* Sc5GaN6 (P-6m2): LDA m_e* 0.48 mₑ